Relaxed structures from a DFT study of Ti substituting for Al at the coincidence interface of Al3Sc(111) with two sheets of graphene

They can include metastable forms and reference structures, such as a clean host or a free molecule. Learned potentials proposed many of the starting structures, and made any amorphous part.

A periodic cell (Al54C64Sc18), relaxed in r2SCAN+rVV10 with the first 44 atoms held:
136
Lattice="8.6554 4.9972 0 -8.6554 4.9972 0 0 0 22.6063" pbc="T T T"
C -0.731 1.244 16.466
C 2.155 1.244 16.472
C -2.894 2.493 16.453
C -0.009 2.493 16.47
C 1.433 2.492 16.475
C 4.319 2.493 16.47
C -5.058 3.741 16.466
C -2.172 3.741 16.467
C -0.73 3.742 16.472
C 2.155 3.742 16.477
C 3.598 3.743 16.466
C 6.482 3.743 16.467
C -7.221 4.992 16.475
C -4.337 4.991 16.477
C -2.893 4.991 16.479
C -0.01 4.992 16.477
C 1.433 4.992 16.479
C 4.319 4.992 16.453
C 5.761 4.992 16.453
C 8.646 4.992 16.477
C -5.058 6.242 16.475
C -2.172 6.242 16.477
C -0.73 6.241 16.475
C 2.155 6.242 16.467
C 3.598 6.241 16.453
C 6.482 6.241 16.453
C -2.894 7.49 16.472
C -0.008 7.489 16.477
C 1.434 7.49 16.472
C 4.319 7.49 16.453
C -0.73 8.739 16.479
C 2.155 8.739 16.47
Al -2.2 2.061 20.087
Al 0.738 2.064 20.078
Al -6.503 4.604 20.078
Al -0.728 4.604 20.079
Al 5.04 4.607 20.087
Al -5.081 7.057 20.078
Al -2.149 7.057 20.079
Al 0.686 7.061 20.079
Al 3.625 7.058 20.087
Sc -3.615 4.575 20.22
Sc 2.155 4.575 20.22
Sc 7.925 4.575 20.22
Al -0.735 1.254 2.308
Sc 2.151 1.254 2.302
Al -5.062 3.753 2.309
Al -2.18 3.754 2.307
Al 0.709 3.754 2.308
Al 3.59 3.754 2.307
Al 6.479 3.753 2.309
Al -3.62 6.251 2.307
Sc -0.735 6.251 2.302
Al 2.15 6.251 2.308
Sc 5.036 6.251 2.303
Al 0.705 8.752 2.307
Al -2.18 2.09 4.667
Al 0.709 2.09 4.668
Al 3.591 2.091 4.667
Al -6.507 4.59 4.668
Sc -3.622 4.59 4.674
Al -0.737 4.59 4.668
Sc 2.148 4.59 4.674
Al 5.034 4.59 4.668
Sc 7.918 4.59 4.673
Al -2.176 7.087 4.668
Al 0.705 7.088 4.667
Al 3.594 7.087 4.669
Sc -0.739 2.928 7.002
Sc 5.031 2.928 7.003
Sc 2.147 7.925 7.002
Al 0.682 0.416 7.064
Al -3.624 2.957 7.063
Al 2.147 2.957 7.064
Al -5.046 5.414 7.064
Al -2.203 5.413 7.064
Al 0.724 5.414 7.064
Al 3.567 5.413 7.064
Al 6.494 5.415 7.064
Al -0.738 7.954 7.063
Sc 2.144 1.269 9.361
Sc -0.742 6.266 9.361
Sc 5.029 6.266 9.361
Al -0.741 1.239 9.502
Al -5.043 3.78 9.504
Al -2.209 3.783 9.496
Al 0.727 3.781 9.505
Al 3.56 3.781 9.505
Al 6.499 3.782 9.496
Al -3.627 6.237 9.506
Al 2.145 6.237 9.497
Al 0.675 8.778 9.501
C -0.874 1.144 13.136
C 0.568 1.144 13.144
C -3.038 2.394 13.118
C -1.595 2.393 13.128
C 1.29 2.393 13.141
C 2.732 2.393 13.137
C -5.202 3.643 13.133
C -3.76 3.643 13.128
C -0.874 3.642 13.129
C 0.568 3.643 13.132
C 3.453 3.643 13.129
C 4.896 3.642 13.125
C -7.366 4.892 13.146
C -5.924 4.892 13.142
C -3.039 4.892 13.129
C -1.596 4.891 13.12
C 1.29 4.891 13.129
C 2.732 4.892 13.127
C 5.618 4.891 13.119
C 7.06 4.892 13.132
C -5.202 6.141 13.139
C -3.76 6.141 13.13
C -0.874 6.141 13.114
C 0.569 6.141 13.121
C 3.452 6.141 13.119
C 4.896 6.141 13.11
C -3.039 7.39 13.126
C -1.596 7.392 13.121
C 1.29 7.391 13.131
C 2.731 7.391 13.128
C -0.874 8.64 13.133
C 0.568 8.64 13.138
Al 0.732 0.431 22.517
Al -3.618 2.888 22.519
Al 2.152 2.887 22.518
Al -5.081 5.427 22.518
Al -2.153 5.428 22.518
Al 0.689 5.427 22.518
Al 3.617 5.428 22.518
Al 6.46 5.427 22.519
Al -0.733 7.884 22.519
Sc -0.732 2.916 22.58
Sc 5.038 2.916 22.58
Sc 2.152 7.913 22.58

A periodic cell (Al53C64Sc18Ti), relaxed in r2SCAN+rVV10 with the first 44 atoms held:
136
Lattice="8.6554 4.9972 0 -8.6554 4.9972 0 0 0 22.6063" pbc="T T T"
C -0.731 1.244 16.466
C 2.155 1.244 16.472
C -2.894 2.493 16.453
C -0.009 2.493 16.47
C 1.433 2.492 16.475
C 4.319 2.493 16.47
C -5.058 3.741 16.466
C -2.172 3.741 16.467
C -0.73 3.742 16.472
C 2.155 3.742 16.477
C 3.598 3.743 16.466
C 6.482 3.743 16.467
C -7.221 4.992 16.475
C -4.337 4.991 16.477
C -2.893 4.991 16.479
C -0.01 4.992 16.477
C 1.433 4.992 16.479
C 4.319 4.992 16.453
C 5.761 4.992 16.453
C 8.646 4.992 16.477
C -5.058 6.242 16.475
C -2.172 6.242 16.477
C -0.73 6.241 16.475
C 2.155 6.242 16.467
C 3.598 6.241 16.453
C 6.482 6.241 16.453
C -2.894 7.49 16.472
C -0.008 7.489 16.477
C 1.434 7.49 16.472
C 4.319 7.49 16.453
C -0.73 8.739 16.479
C 2.155 8.739 16.47
Al -2.2 2.061 20.087
Al 0.738 2.064 20.078
Al -6.503 4.604 20.078
Al -0.728 4.604 20.079
Al 5.04 4.607 20.087
Al -5.081 7.057 20.078
Al -2.149 7.057 20.079
Al 0.686 7.061 20.079
Al 3.625 7.058 20.087
Sc -3.615 4.575 20.22
Sc 2.155 4.575 20.22
Sc 7.925 4.575 20.22
Al -0.739 1.255 2.309
Sc 2.149 1.255 2.314
Al -5.063 3.754 2.313
Al -2.186 3.754 2.311
Al 0.704 3.755 2.312
Al 3.586 3.753 2.316
Al 6.476 3.752 2.318
Sc 5.032 6.248 2.309
Al -3.624 6.25 2.321
Sc -0.741 6.251 2.313
Al 2.148 6.253 2.309
Al 0.702 8.752 2.31
Al -2.184 2.088 4.671
Al 0.7 2.095 4.668
Al 3.588 2.087 4.689
Al -6.506 4.594 4.678
Sc -3.626 4.584 4.693
Al -0.747 4.594 4.677
Sc 2.136 4.593 4.676
Al 5.028 4.582 4.679
Sc 7.921 4.593 4.677
Al -2.184 7.083 4.69
Al 0.704 7.093 4.667
Al 3.587 7.085 4.672
Sc -0.75 2.926 7.001
Sc 5.026 2.933 7.032
Sc 2.146 7.921 6.999
Al 0.694 0.423 7.063
Al -3.629 2.946 7.072
Al 2.134 2.956 7.059
Al -5.013 5.422 7.142
Al -2.249 5.421 7.144
Al 0.702 5.422 7.062
Al 3.553 5.415 7.072
Al 6.497 5.416 7.071
Al -0.738 7.952 7.059
Sc 2.126 1.278 9.397
Sc -0.733 6.274 9.401
Sc 5.024 6.259 9.383
Al -0.767 1.243 9.481
Al -5.047 3.802 9.481
Al -2.217 3.805 9.487
Al 0.707 3.788 9.466
Al 3.515 3.772 9.465
Al 6.533 3.774 9.469
Al 2.162 6.241 9.487
Al 0.689 8.787 9.466
Ti -3.63 6.321 9.643
C 0.114 0.08 13.119
C -2.048 1.33 13.107
C 0.835 1.33 13.107
C 2.277 1.33 13.094
C -4.214 2.581 13.1
C -1.327 2.58 13.115
C 0.114 2.58 13.117
C 2.999 2.581 13.094
C 4.442 2.582 13.084
C -6.378 3.828 13.114
C -3.491 3.828 13.103
C -2.049 3.828 13.113
C 0.836 3.829 13.121
C 2.277 3.83 13.113
C 5.165 3.829 13.101
C 6.606 3.829 13.114
C -5.656 5.077 13.095
C -4.214 5.076 13.086
C -1.326 5.077 13.116
C 0.115 5.078 13.126
C 2.999 5.078 13.11
C 4.442 5.077 13.099
C 7.329 5.078 13.118
C -3.491 6.327 13.071
C -2.046 6.327 13.095
C 0.837 6.327 13.125
C 2.278 6.327 13.118
C 5.165 6.327 13.094
C -1.326 7.578 13.115
C 0.115 7.577 13.127
C 3 7.577 13.109
C 0.836 8.826 13.123
Al 0.731 0.43 22.521
Al -3.62 2.888 22.523
Al 2.152 2.886 22.521
Al -5.083 5.426 22.521
Al -2.155 5.428 22.521
Al 0.688 5.426 22.522
Al 3.615 5.427 22.521
Al 6.458 5.426 22.522
Al -0.736 7.884 22.522
Sc -0.733 2.915 22.582
Sc 5.036 2.915 22.591
Sc 2.149 7.913 22.581

A periodic cell (Al53C64Sc18Ti), relaxed in r2SCAN+rVV10 with the first 44 atoms held:
136
Lattice="8.6554 4.9972 0 -8.6554 4.9972 0 0 0 22.6063" pbc="T T T"
C -0.731 1.244 16.466
C 2.155 1.244 16.472
C -2.894 2.493 16.453
C -0.009 2.493 16.47
C 1.433 2.492 16.475
C 4.319 2.493 16.47
C -5.058 3.741 16.466
C -2.172 3.741 16.467
C -0.73 3.742 16.472
C 2.155 3.742 16.477
C 3.598 3.743 16.466
C 6.482 3.743 16.467
C -7.221 4.992 16.475
C -4.337 4.991 16.477
C -2.893 4.991 16.479
C -0.01 4.992 16.477
C 1.433 4.992 16.479
C 4.319 4.992 16.453
C 5.761 4.992 16.453
C 8.646 4.992 16.477
C -5.058 6.242 16.475
C -2.172 6.242 16.477
C -0.73 6.241 16.475
C 2.155 6.242 16.467
C 3.598 6.241 16.453
C 6.482 6.241 16.453
C -2.894 7.49 16.472
C -0.008 7.489 16.477
C 1.434 7.49 16.472
C 4.319 7.49 16.453
C -0.73 8.739 16.479
C 2.155 8.739 16.47
Al -2.2 2.061 20.087
Al 0.738 2.064 20.078
Al -6.503 4.604 20.078
Al -0.728 4.604 20.079
Al 5.04 4.607 20.087
Al -5.081 7.057 20.078
Al -2.149 7.057 20.079
Al 0.686 7.061 20.079
Al 3.625 7.058 20.087
Sc -3.615 4.575 20.22
Sc 2.155 4.575 20.22
Sc 7.925 4.575 20.22
Sc -0.736 2.915 0.008
Sc 5.034 2.913 0.008
Sc 2.15 7.912 0.007
Sc 2.143 1.253 2.348
Al 0.697 8.754 2.35
Al -0.743 1.255 2.356
Al -5.065 3.753 2.358
Al -2.187 3.753 2.358
Al 0.7 3.753 2.356
Al 3.58 3.753 2.35
Al 6.473 3.751 2.353
Al -3.625 6.247 2.358
Sc 5.029 6.247 2.351
Sc -0.739 6.252 2.351
Al 2.146 6.251 2.352
Al -2.185 2.087 4.736
Al 0.695 2.092 4.739
Al 3.581 2.09 4.726
Al -6.516 4.589 4.727
Al -0.741 4.587 4.737
Sc 2.136 4.593 4.734
Al 5.022 4.585 4.734
Sc 7.905 4.589 4.734
Al -2.183 7.08 4.742
Al 0.697 7.089 4.734
Al 3.591 7.086 4.742
Sc -3.623 4.584 4.757
Al 0.658 0.423 7.133
Sc -0.764 2.934 7.112
Sc 5.008 2.913 7.082
Al 2.121 2.959 7.133
Al -5.071 5.419 7.124
Al 3.561 5.419 7.147
Al -0.754 7.942 7.148
Sc 2.14 7.94 7.081
Al -3.626 2.95 7.182
Al -2.208 5.404 7.185
Al 0.701 5.42 7.154
Al 6.471 5.419 7.152
Sc 2.139 1.258 9.439
Al -4.972 3.771 9.546
Al 3.523 3.765 9.544
Al 6.494 3.773 9.511
Sc -0.755 6.246 9.543
Al 2.137 6.228 9.512
Sc 5.027 6.265 9.542
Al 0.657 8.798 9.545
Al -0.791 1.241 9.567
Al 0.691 3.805 9.568
Al -3.597 6.164 9.55
Ti -2.159 3.729 10.699
C -2.912 2.477 12.745
C -1.459 2.48 12.819
C -3.637 3.737 12.819
C -0.739 3.725 12.822
C -2.918 4.982 12.821
C -1.465 4.985 12.75
C -0.738 6.242 12.837
C 5.017 6.217 12.832
C -0.739 1.223 12.916
C -5.084 3.732 12.916
C 0.708 3.73 12.918
C 1.421 4.978 12.938
C 5.744 4.976 12.901
C 7.191 4.979 12.936
C -3.638 6.238 12.917
C 0.698 6.233 12.905
C 3.58 6.225 12.901
C -2.913 7.48 12.935
C -1.465 7.483 12.904
C 2.858 7.481 12.934
C 0.696 1.23 12.979
C 1.421 2.483 12.979
C 2.86 2.482 13.001
C 3.581 3.729 12.98
C 5.022 3.728 12.956
C -7.238 4.98 13.002
C -5.797 4.978 12.977
C 2.859 4.977 12.96
C -5.073 6.232 12.977
C 1.42 7.482 12.959
C -0.744 8.731 12.96
C 0.697 8.73 12.981
Al 0.729 0.431 22.539
Al -3.621 2.887 22.543
Al 2.148 2.885 22.54
Al -5.081 5.424 22.543
Al -2.156 5.427 22.541
Al 0.687 5.426 22.541
Al 3.612 5.426 22.541
Al 6.457 5.425 22.541
Al -0.737 7.884 22.541

A periodic cell (Al54C64Sc18), relaxed in r2SCAN+rVV10 with the first 44 atoms held:
136
Lattice="8.6554 4.9972 0 -8.6554 4.9972 0 0 0 22.6063" pbc="T T T"
C -0.731 1.244 16.466
C 2.155 1.244 16.472
C -2.894 2.493 16.453
C -0.009 2.493 16.47
C 1.433 2.492 16.475
C 4.319 2.493 16.47
C -5.058 3.741 16.466
C -2.172 3.741 16.467
C -0.73 3.742 16.472
C 2.155 3.742 16.477
C 3.598 3.743 16.466
C 6.482 3.743 16.467
C -7.221 4.992 16.475
C -4.337 4.991 16.477
C -2.893 4.991 16.479
C -0.01 4.992 16.477
C 1.433 4.992 16.479
C 4.319 4.992 16.453
C 5.761 4.992 16.453
C 8.646 4.992 16.477
C -5.058 6.242 16.475
C -2.172 6.242 16.477
C -0.73 6.241 16.475
C 2.155 6.242 16.467
C 3.598 6.241 16.453
C 6.482 6.241 16.453
C -2.894 7.49 16.472
C -0.008 7.489 16.477
C 1.434 7.49 16.472
C 4.319 7.49 16.453
C -0.73 8.739 16.479
C 2.155 8.739 16.47
Al -2.2 2.061 20.087
Al 0.738 2.064 20.078
Al -6.503 4.604 20.078
Al -0.728 4.604 20.079
Al 5.04 4.607 20.087
Al -5.081 7.057 20.078
Al -2.149 7.057 20.079
Al 0.686 7.061 20.079
Al 3.625 7.058 20.087
Sc -3.615 4.575 20.22
Sc 2.155 4.575 20.22
Sc 7.925 4.575 20.22
Al -0.735 1.254 2.308
Sc 2.151 1.254 2.302
Al -5.062 3.753 2.309
Al -2.18 3.754 2.307
Al 0.709 3.754 2.308
Al 3.59 3.754 2.307
Al 6.479 3.753 2.309
Al -3.62 6.251 2.307
Sc -0.735 6.251 2.302
Al 2.15 6.251 2.308
Sc 5.036 6.251 2.303
Al 0.705 8.752 2.307
Al -2.18 2.091 4.667
Al 0.709 2.09 4.668
Al 3.591 2.091 4.667
Al -6.507 4.59 4.668
Sc -3.622 4.59 4.673
Al -0.737 4.59 4.668
Sc 2.148 4.59 4.673
Al 5.034 4.59 4.668
Sc 7.919 4.59 4.673
Al -2.176 7.087 4.668
Al 0.705 7.088 4.667
Al 3.594 7.087 4.669
Sc -0.738 2.928 7.002
Sc 5.031 2.928 7.002
Sc 2.147 7.926 7.002
Al 0.682 0.416 7.064
Al -3.624 2.957 7.063
Al 2.147 2.957 7.064
Al -5.045 5.414 7.065
Al -2.203 5.413 7.064
Al 0.725 5.414 7.064
Al 3.567 5.413 7.064
Al 6.495 5.415 7.064
Al -0.738 7.954 7.063
Sc 2.144 1.269 9.361
Sc -0.741 6.266 9.361
Sc 5.029 6.266 9.361
Al -0.741 1.24 9.502
Al -5.043 3.781 9.504
Al -2.21 3.783 9.496
Al 0.727 3.781 9.505
Al 3.561 3.781 9.504
Al 6.499 3.782 9.496
Al -3.626 6.237 9.506
Al 2.145 6.237 9.497
Al 0.675 8.778 9.501
C -0.852 1.189 13.136
C 0.59 1.189 13.145
C -3.016 2.44 13.119
C -1.573 2.439 13.129
C 1.311 2.438 13.142
C 2.753 2.439 13.139
C -5.18 3.688 13.133
C -3.738 3.689 13.128
C -0.852 3.688 13.129
C 0.59 3.688 13.134
C 3.475 3.688 13.131
C 4.917 3.688 13.126
C -7.344 4.937 13.145
C -5.902 4.938 13.142
C -3.017 4.937 13.13
C -1.575 4.936 13.121
C 1.312 4.937 13.13
C 2.753 4.937 13.128
C 5.64 4.936 13.119
C 7.082 4.937 13.131
C -5.18 6.186 13.14
C -3.738 6.187 13.132
C -0.853 6.186 13.114
C 0.591 6.187 13.121
C 3.474 6.186 13.119
C 4.918 6.187 13.11
C -3.017 7.436 13.127
C -1.574 7.437 13.121
C 1.312 7.436 13.13
C 2.753 7.436 13.128
C -0.852 8.686 13.133
C 0.59 8.686 13.137
Al 0.732 0.431 22.517
Al -3.618 2.888 22.519
Al 2.152 2.887 22.518
Al -5.081 5.427 22.518
Al -2.153 5.428 22.518
Al 0.689 5.427 22.518
Al 3.617 5.428 22.518
Al 6.46 5.427 22.519
Al -0.733 7.884 22.519
Sc -0.732 2.916 22.58
Sc 5.037 2.916 22.58
Sc 2.152 7.913 22.58

A periodic cell (Al53C64Sc18Ti), relaxed in r2SCAN+rVV10 with the first 44 atoms held:
136
Lattice="8.6554 4.9972 0 -8.6554 4.9972 0 0 0 22.6063" pbc="T T T"
C -0.731 1.244 16.466
C 2.155 1.244 16.472
C -2.894 2.493 16.453
C -0.009 2.493 16.47
C 1.433 2.492 16.475
C 4.319 2.493 16.47
C -5.058 3.741 16.466
C -2.172 3.741 16.467
C -0.73 3.742 16.472
C 2.155 3.742 16.477
C 3.598 3.743 16.466
C 6.482 3.743 16.467
C -7.221 4.992 16.475
C -4.337 4.991 16.477
C -2.893 4.991 16.479
C -0.01 4.992 16.477
C 1.433 4.992 16.479
C 4.319 4.992 16.453
C 5.761 4.992 16.453
C 8.646 4.992 16.477
C -5.058 6.242 16.475
C -2.172 6.242 16.477
C -0.73 6.241 16.475
C 2.155 6.242 16.467
C 3.598 6.241 16.453
C 6.482 6.241 16.453
C -2.894 7.49 16.472
C -0.008 7.489 16.477
C 1.434 7.49 16.472
C 4.319 7.49 16.453
C -0.73 8.739 16.479
C 2.155 8.739 16.47
Al -2.2 2.061 20.087
Al 0.738 2.064 20.078
Al -6.503 4.604 20.078
Al -0.728 4.604 20.079
Al 5.04 4.607 20.087
Al -5.081 7.057 20.078
Al -2.149 7.057 20.079
Al 0.686 7.061 20.079
Al 3.625 7.058 20.087
Sc -3.615 4.575 20.22
Sc 2.155 4.575 20.22
Sc 7.925 4.575 20.22
Al -0.736 1.255 2.324
Sc 2.147 1.256 2.316
Al -5.064 3.756 2.315
Al -2.182 3.754 2.319
Al 0.709 3.754 2.32
Al 3.591 3.756 2.313
Al 6.48 3.756 2.316
Sc -0.735 6.25 2.311
Al -3.62 6.253 2.311
Al 2.148 6.253 2.311
Sc 5.037 6.253 2.317
Al 0.701 8.753 2.314
Al -2.178 2.09 4.694
Al 0.704 2.089 4.695
Al 3.593 2.097 4.67
Al -6.513 4.596 4.68
Sc -3.631 4.595 4.68
Al -0.738 4.584 4.684
Sc 2.155 4.595 4.68
Al 5.039 4.596 4.683
Sc 7.918 4.587 4.698
Al -2.179 7.087 4.675
Al 0.705 7.088 4.674
Al 3.59 7.094 4.672
Sc -0.739 2.936 7.04
Sc 5.037 2.926 7.004
Sc 2.139 7.925 7.004
Al -3.631 2.958 7.065
Al 2.153 2.956 7.063
Al -5.064 5.424 7.067
Al -2.213 5.416 7.076
Al 0.732 5.418 7.074
Al 3.584 5.422 7.068
Al -0.739 7.944 7.074
Al 0.64 0.426 7.152
Al 6.533 5.424 7.151
Sc 2.157 1.282 9.408
Sc -0.741 6.263 9.384
Sc 5.017 6.279 9.407
Al -5.06 3.791 9.465
Al -2.249 3.778 9.476
Al 0.768 3.78 9.472
Al 3.579 3.792 9.467
Al 6.502 3.805 9.49
Al -3.603 6.246 9.495
Al 2.125 6.245 9.491
Al 0.67 8.806 9.487
Ti -0.742 1.33 9.671
C 0.039 0.122 13.09
C -2.125 1.374 13.07
C 0.761 1.373 13.076
C 2.204 1.374 13.077
C -4.291 2.624 13.087
C -1.403 2.625 13.085
C 0.039 2.625 13.088
C 2.926 2.624 13.09
C 4.367 2.623 13.102
C -6.454 3.871 13.103
C -3.567 3.873 13.098
C -2.126 3.873 13.101
C 0.761 3.873 13.104
C 2.202 3.873 13.102
C 5.089 3.871 13.098
C 6.529 3.871 13.104
C -5.73 5.12 13.089
C -4.288 5.122 13.102
C -1.404 5.122 13.112
C 0.039 5.122 13.115
C 2.923 5.121 13.103
C 4.365 5.12 13.087
C 7.252 5.12 13.086
C -3.567 6.371 13.107
C -2.126 6.371 13.117
C 0.761 6.371 13.12
C 2.202 6.371 13.111
C 5.086 6.371 13.071
C -1.404 7.62 13.116
C 0.039 7.62 13.119
C 2.923 7.62 13.103
C 0.761 8.868 13.108
Al 0.732 0.432 22.522
Al -3.617 2.888 22.524
Al 2.15 2.888 22.523
Al -5.081 5.427 22.523
Al -2.153 5.428 22.521
Al 0.689 5.427 22.522
Al 3.617 5.428 22.523
Al 6.46 5.427 22.524
Al -0.733 7.886 22.524
Sc -0.732 2.916 22.593
Sc 5.037 2.916 22.584
Sc 2.153 7.913 22.584

A periodic cell (Al53C64Sc18Ti, net moment 2.1 μB), relaxed in r2SCAN+rVV10 with the first 44 atoms held:
136
Lattice="8.6554 4.9972 0 -8.6554 4.9972 0 0 0 22.6063" pbc="T T T"
C -0.731 1.244 16.466
C 2.155 1.244 16.472
C -2.894 2.493 16.453
C -0.009 2.493 16.47
C 1.433 2.492 16.475
C 4.319 2.493 16.47
C -5.058 3.741 16.466
C -2.172 3.741 16.467
C -0.73 3.742 16.472
C 2.155 3.742 16.477
C 3.598 3.743 16.466
C 6.482 3.743 16.467
C -7.221 4.992 16.475
C -4.337 4.991 16.477
C -2.893 4.991 16.479
C -0.01 4.992 16.477
C 1.433 4.992 16.479
C 4.319 4.992 16.453
C 5.761 4.992 16.453
C 8.646 4.992 16.477
C -5.058 6.242 16.475
C -2.172 6.242 16.477
C -0.73 6.241 16.475
C 2.155 6.242 16.467
C 3.598 6.241 16.453
C 6.482 6.241 16.453
C -2.894 7.49 16.472
C -0.008 7.489 16.477
C 1.434 7.49 16.472
C 4.319 7.49 16.453
C -0.73 8.739 16.479
C 2.155 8.739 16.47
Al -2.2 2.061 20.087
Al 0.738 2.064 20.078
Al -6.503 4.604 20.078
Al -0.728 4.604 20.079
Al 5.04 4.607 20.087
Al -5.081 7.057 20.078
Al -2.149 7.057 20.079
Al 0.686 7.061 20.079
Al 3.625 7.058 20.087
Sc -3.615 4.575 20.22
Sc 2.155 4.575 20.22
Sc 7.925 4.575 20.22
Al -0.74 1.254 2.312
Sc 2.147 1.253 2.308
Al -5.062 3.748 2.317
Al -2.18 3.748 2.315
Al 0.711 3.754 2.305
Al 3.589 3.751 2.308
Al 6.479 3.75 2.31
Sc 5.036 6.242 2.304
Al -3.621 6.251 2.304
Sc -0.732 6.251 2.309
Al 2.155 6.251 2.312
Al 0.703 8.751 2.304
Al -2.206 2.091 4.712
Al 0.697 2.093 4.662
Al 3.59 2.1 4.679
Al -6.503 4.593 4.671
Sc -3.622 4.611 4.667
Al -0.741 4.592 4.67
Sc 2.142 4.585 4.674
Al 5.034 4.593 4.678
Sc 7.924 4.585 4.673
Al -2.177 7.096 4.678
Al 0.716 7.091 4.663
Al 3.621 7.087 4.713
Sc -0.704 2.94 7.011
Sc 5.034 2.937 7.024
Sc 2.115 7.937 7.01
Al 0.682 0.425 7.065
Ti -3.619 2.937 7.12
Al 2.163 2.973 7.062
Al -5.039 5.405 7.071
Al -2.206 5.404 7.072
Al 0.729 5.423 7.068
Al 3.593 5.445 7.076
Al 6.473 5.443 7.076
Al -0.75 7.969 7.062
Sc 2.13 1.304 9.368
Sc -0.721 6.302 9.368
Al -0.744 1.247 9.508
Al -5.059 3.84 9.459
Al -2.184 3.841 9.468
Al 0.707 3.81 9.511
Al 3.521 3.796 9.478
Al 6.541 3.795 9.485
Al -3.622 6.248 9.507
Al 2.153 6.245 9.513
Sc 5.032 6.263 9.471
Al 0.701 8.808 9.508
C 0.125 0.181 13.131
C -2.037 1.431 13.114
C 0.846 1.431 13.118
C 2.289 1.431 13.112
C -4.203 2.682 13.111
C -1.316 2.681 13.124
C 0.125 2.681 13.125
C 3.011 2.681 13.117
C 4.453 2.681 13.122
C -6.367 3.929 13.131
C -3.48 3.93 13.122
C -2.038 3.93 13.127
C 0.847 3.93 13.131
C 2.289 3.93 13.127
C 5.175 3.929 13.121
C 6.617 3.93 13.13
C -5.644 5.178 13.12
C -4.202 5.179 13.125
C -1.317 5.179 13.135
C 0.125 5.179 13.14
C 3.01 5.179 13.125
C 4.452 5.178 13.11
C 7.339 5.178 13.128
C -3.481 6.428 13.125
C -2.038 6.428 13.134
C 0.847 6.428 13.143
C 2.289 6.428 13.134
C 5.175 6.428 13.101
C -1.316 7.677 13.139
C 0.125 7.678 13.143
C 3.01 7.678 13.126
C 0.847 8.927 13.137
Al 0.732 0.43 22.519
Al -3.618 2.887 22.522
Al 2.152 2.889 22.52
Al -5.083 5.428 22.521
Al -2.151 5.429 22.52
Al 0.69 5.426 22.519
Al 3.618 5.426 22.517
Al 6.459 5.425 22.519
Al -0.733 7.887 22.521
Sc -0.734 2.915 22.584
Sc 5.038 2.915 22.581
Sc 2.155 7.912 22.584

A periodic cell (Al53C64Sc18Ti, net moment 2.1 μB), relaxed in r2SCAN+rVV10 with the first 44 atoms held:
136
Lattice="8.6554 4.9972 0 -8.6554 4.9972 0 0 0 22.6063" pbc="T T T"
C -0.731 1.244 16.466
C 2.155 1.244 16.472
C -2.894 2.493 16.453
C -0.009 2.493 16.47
C 1.433 2.492 16.475
C 4.319 2.493 16.47
C -5.058 3.741 16.466
C -2.172 3.741 16.467
C -0.73 3.742 16.472
C 2.155 3.742 16.477
C 3.598 3.743 16.466
C 6.482 3.743 16.467
C -7.221 4.992 16.475
C -4.337 4.991 16.477
C -2.893 4.991 16.479
C -0.01 4.992 16.477
C 1.433 4.992 16.479
C 4.319 4.992 16.453
C 5.761 4.992 16.453
C 8.646 4.992 16.477
C -5.058 6.242 16.475
C -2.172 6.242 16.477
C -0.73 6.241 16.475
C 2.155 6.242 16.467
C 3.598 6.241 16.453
C 6.482 6.241 16.453
C -2.894 7.49 16.472
C -0.008 7.489 16.477
C 1.434 7.49 16.472
C 4.319 7.49 16.453
C -0.73 8.739 16.479
C 2.155 8.739 16.47
Al -2.2 2.061 20.087
Al 0.738 2.064 20.078
Al -6.503 4.604 20.078
Al -0.728 4.604 20.079
Al 5.04 4.607 20.087
Al -5.081 7.057 20.078
Al -2.149 7.057 20.079
Al 0.686 7.061 20.079
Al 3.625 7.058 20.087
Sc -3.615 4.575 20.22
Sc 2.155 4.575 20.22
Sc 7.925 4.575 20.22
Al -0.737 1.256 2.309
Sc 2.143 1.258 2.302
Al 3.588 3.75 2.312
Al -5.068 3.757 2.316
Al -2.179 3.754 2.303
Al 0.706 3.755 2.31
Al 6.48 3.756 2.306
Sc 5.033 6.249 2.308
Al -3.626 6.255 2.315
Sc -0.735 6.254 2.306
Al 2.15 6.25 2.305
Al 0.707 8.756 2.312
Al -2.172 2.085 4.675
Al 0.709 2.088 4.676
Al 3.579 2.066 4.709
Al -6.492 4.61 4.71
Sc -3.602 4.579 4.665
Al -0.727 4.584 4.676
Sc 2.149 4.597 4.674
Al 5.032 4.579 4.661
Sc 7.913 4.586 4.673
Al -2.175 7.08 4.671
Al 0.714 7.095 4.659
Al 3.598 7.09 4.669
Sc -0.729 2.919 7.023
Sc 5.061 2.948 7.01
Sc 2.141 7.889 7.009
Al 0.723 0.418 7.074
Al 2.164 2.914 7.074
Al -3.625 2.963 7.068
Ti -5.059 5.421 7.121
Al -2.212 5.409 7.066
Al 0.734 5.389 7.06
Al 3.575 5.404 7.064
Al 6.518 5.414 7.059
Al -0.729 7.946 7.062
Sc 5.055 6.224 9.365
Sc -0.699 6.256 9.364
Al -0.748 1.188 9.479
Sc 2.143 1.262 9.466
Al -4.997 3.723 9.459
Al -2.195 3.766 9.503
Al 0.764 3.803 9.485
Al 3.565 3.768 9.498
Al -3.558 6.216 9.462
Al 2.183 6.236 9.507
Al -2.142 8.737 9.51
Al 0.688 8.771 9.51
C -2.092 1.251 13.114
C 0.791 1.251 13.112
C -4.258 2.501 13.116
C -1.371 2.5 13.122
C 0.07 2.501 13.122
C 2.957 2.502 13.115
C -6.421 3.748 13.124
C -3.535 3.75 13.124
C -2.093 3.749 13.127
C 0.792 3.75 13.13
C 5.12 3.749 13.123
C 2.234 3.75 13.127
C -8.586 4.998 13.125
C -5.699 4.997 13.111
C -4.256 4.998 13.123
C -1.372 4.999 13.135
C 0.071 4.999 13.139
C 2.955 4.999 13.127
C 4.398 4.998 13.115
C 7.284 4.998 13.125
C -6.421 6.248 13.103
C -3.535 6.248 13.128
C -2.093 6.248 13.137
C 0.792 6.248 13.139
C 2.234 6.248 13.132
C 5.12 6.248 13.107
C -4.256 7.497 13.124
C -1.372 7.497 13.138
C 0.07 7.497 13.14
C 2.955 7.497 13.126
C -2.093 8.746 13.129
C 0.792 8.746 13.131
Al 0.731 0.433 22.517
Al -3.619 2.887 22.522
Al 2.15 2.887 22.519
Al -5.081 5.427 22.52
Al -2.152 5.43 22.519
Al 0.69 5.428 22.519
Al 3.617 5.429 22.519
Al 6.46 5.426 22.52
Al -0.734 7.885 22.52
Sc -0.733 2.917 22.579
Sc 5.035 2.914 22.585
Sc 2.152 7.917 22.584
